First-principles data

Compound  Space group  Case  Functional  Energy relative to the Pnnm phase [meV per atom]
orthorhombic InS  Pnnm, #58  started as P21/c  MACE-MPA-0 (machine-learned potential)  0.00